Within r2SCAN meta-GGA, InMg2Pd (space group F-43m) is found to have a density of states within about 0.2 eV of the Fermi level of 0.233 states/eV per atom and a mean Fermi velocity of 11.70 10⁵ m/s.